Simulation summary

Calculations on AgCa2Sb in P4/mmm, tetragonal with r2SCAN+rVV10 yield an E_form of -0.7 eV atom⁻¹.

With r2SCAN+rVV10, we obtain for Rb2CsBr3 in P-3m1, trigonal an E_form of -2.0 eV atom⁻¹.

With DFT (r2SCAN), we obtain for Zr2NiPdCu2Ga2 in P-4m2 an E_form of -0.5 eV atom⁻¹.

With r2SCAN+rVV10, we obtain for Bi6InCa2 in C2/m, monoclinic an E_form of -0.3 eV atom⁻¹.